Computed values

When Hhfac adsorbed on Rh(111) (Hhfac: hexafluoroacetylacetone (enol)) is calculated with rev-vdW-DF2 (remark: this method missed its lab check), the adsorption energy E$_{ads}$ (negative = bound) is -1.90 eV and the energy of formation from H$_2$O(g), CH$_4$(g), HF(g) and H$_2$(g) is 7.85 eV. We ran r2SCAN+rVV10 on NH$_3$ on anatase TiO$_2$(101) with a fluorinated surface of 5.2 terminal F and 5.2 bridging F per nm² (0.86 intact molecules per nm²) (remark: not checked against measurements) and found that its adsorption energy (negative if bound) is -0.77 eV. When SF$_6$ adsorbate on chlorinated P2_1/c HfO$_2$($\bar{1}$11), 2.3 terminal and 6.9 bridging Cl nm⁻² (0.76 intact molecules per nm²) is calculated with HSE06-D3//r2SCAN+rVV10 (remark: not checked against measurements), the adsorption energy (negative if bound) is -0.27 eV. We ran rev-vdW-DF2 on CH$_3$N(CH$_3$)CH$_2$C(CH$_3$)O on Ni(111) (remark: this method missed its lab check) and found that its adsorption energy E$_{ads}$ (negative = bound) is -1.60 eV and its energy of formation from CH$_4$(g), H$_2$O(g), NH$_3$(g) and H$_2$(g) is 3.82 eV. We ran vdW-DF2 on GaEt3 adsorbed on bare Mo(110) (0.89 intact molecules per nm²) (remark: the same calculation in r2SCAN+rVV10 missed its lab check; at best metastable, as a reacted form is lower in r2SCAN+rVV10) and found that its adsorption energy (negative if bound) is -1.04 eV. We ran vdW-DF2 on NMe2Pr adsorbed on bare Cu(111) (1.14 intact molecules per nm²) (remark: the same calculation in r2SCAN+rVV10 missed its lab check) and found that its adsorption energy (negative if bound) is -0.67 eV. We ran ωB97M-V//r2SCAN+rVV10 on adsorbed CHF$_3$ on TMS-capped α-cristobalite SiO$_2$(101), 2.4 O-TMS/nm² and 2.4 OH/nm² (0.61 intact molecules per nm²) (remark: not checked against measurements; one of several forms of this termination) and found that its adsorption energy (negative if bound) is -0.39 eV. When Ni(dmap)2 adsorbed on Ni-terminated δ-Ni2Si(100) (axes b < a < c) precovered with 5.1 I per nm² (1.57 nm² cell, dmap: 1-dimethylamino-2-propoxide) is calculated with RPBE//rev-vdW-DF2 (remark: the same calculation in rev-vdW-DF2 missed its lab check on clean surfaces), the adsorption energy E$_{ads}$ (negative = bound) is 0.03 eV. We ran vdW-DF2 on BMe3 adsorbed on bare NiAl(110) (coverage 1.08 per nm², intact) (remark: the same calculation in r2SCAN+rVV10 missed its lab check) and found that its adsorption energy (negative if bound) is -0.33 eV. When SiH2(NHtBu)2 adsorbed on bare AlN(10-10) (0.59 intact molecules per nm²) is calculated with HSE06-D3//r2SCAN+rVV10 (remark: not checked against measurements; partly dissociated, with a bond stretched by over 18%), the adsorption energy (negative if bound) is -4.99 eV. We ran RPBE-D3//r2SCAN+rVV10 on AlMe2Cl on clean GaAs(110) (0.74 intact molecules per nm²) (remark: the same calculation in r2SCAN+rVV10 missed its lab check; counts from the monomer, though the vapour can be largely dimers) and found that its adsorption energy (negative if bound) is -1.32 eV. When SiPh(OMe)3 adsorbed on bare β-Mo2N(001) (0.69 intact molecules per nm²) is calculated with rev-vdW-DF2 (remark: the same calculation in r2SCAN+rVV10 missed its lab check; the surface is metastable, as it has a lower form), the adsorption energy (negative if bound) is -4.00 eV. We ran HSE06-D3//r2SCAN+rVV10 on MoF$_6$ over hydroxylated h-La$_2$O$_3$(0001) (hexagonal, 10.0 OH per nm²) (0.83 intact molecules per nm²) (remark: not checked against measurements; one of several forms of this termination; the surface is metastable, as it has a lower form; a bond of the surface opens) and found that its adsorption energy (negative if bound) is -3.62 eV. When trisilylamine adsorbed on a free sheet of graphene (0.77 intact molecules per nm²) is calculated with rev-vdW-DF2//r2SCAN+rVV10 (remark: not checked against measurements), the adsorption energy (negative if bound) is -0.52 eV. When Ni(Me-amd)2 adsorbed on Si-terminated NiSi2(111) (Me-amd: N,N'-dimethylacetamidinate) is calculated with RPBE//rev-vdW-DF2 (remark: the same calculation in rev-vdW-DF2 missed its lab check), the adsorption energy E$_{ads}$ (negative = bound) is -1.86 eV and the E$_{form}$ using solid Ni and CH$_4$, NH$_3$ and H$_2$ gases as references is 10.23 eV. When atomic N on H/Si(111) with a single H bonded to each top Si atom (coverage of 0.87 × 10¹⁴ cm⁻²) is calculated with HSE06-D3//r2SCAN+rVV10 (remark: not checked against measurements; at best metastable, as a reacted form is lower in r2SCAN+rVV10; a bond of the surface opens), the adsorption energy (negative if bound) is -3.95 eV and the E$_{ads}$ (vs. ½ N$_2$) is 0.96 eV. We ran RPBE//rev-vdW-DF2 on CH$_3$CCH on the mixed hafnium/nitrogen-terminated HfN (100) surface (remark: the same calculation in rev-vdW-DF2 missed its lab check; the program warned about an electronic state) and found that its adsorption energy E$_{ads}$ (negative = bound) is -1.19 eV and its formation energy relative to CH$_4$(g) and H$_2$(g) is 3.77 eV. We ran RPBE-D3//r2SCAN+rVV10 on octafluorocyclobutane adsorbed on 4H-SiC(0001), with one OH on each top Si atom (1.02 intact molecules per nm²) (remark: not checked against measurements; an idealized termination) and found that its adsorption energy (negative if bound) is -0.22 eV. When C$_2$H$_4$ on Ru(0001) is calculated with optB88-vdW//rev-vdW-DF2 (remark: the same calculation in rev-vdW-DF2 missed its lab check), the adsorption energy E$_{ads}$ (negative = bound) is -1.28 eV and the formation energy relative to CH$_4$(g) and H$_2$(g) is 1.04 eV. When atomic hydrogen on the bare RuO$_2$(110) surface (coverage of 0.85 × 10¹⁴ cm⁻²) is calculated with r2SCAN+rVV10 (remark: this method missed its lab check; the slab's magnetism is unchecked; the slab's magnetism is probably much exaggerated), the adsorption energy (negative if bound) is -3.51 eV and the E$_{ads}$ (vs. ½ H$_2$) is -1.17 eV. When C$_2$H$_4$ adsorbed on the clean Si-Co-Si-terminated CoSi$_2$(111) surface (0.91 intact molecules per nm²) is calculated with rev-vdW-DF2 (remark: not checked against measurements; distant slab atoms move, so it may depend on the cell's size), the adsorption energy (negative if bound) is -1.05 eV. We ran RPBE//rev-vdW-DF2 on Cu(iPr-amd) adsorbed on Al-terminated θ-CuAl2(001) (iPr-amd: N,N'-diisopropylacetamidinate) (remark: the same calculation in rev-vdW-DF2 missed its lab check) and found that its adsorption energy E$_{ads}$ (negative = bound) is -2.87 eV and its E$_{form}$ using solid Cu and CH$_4$, NH$_3$ and H$_2$ gases as references is 7.99 eV. When adsorbed TiCl$_4$ on a hydroxylated α-Al$_2$O$_3$(0001) slab with 5.1 terminal OH and 5.1 bridging OH per square nanometre (0.73 intact molecules per nm²) is calculated with RPBE-D3//r2SCAN+rVV10 (remark: not checked against measurements), the adsorption energy (negative if bound) is -0.86 eV. When CO adsorbed on bare TiN(100) (coverage 0.86 per nm², intact) is calculated with rev-vdW-DF2 (remark: the same calculation in r2SCAN+rVV10 missed its lab check; the program warned about an electronic state), the adsorption energy (negative if bound) is -0.86 eV.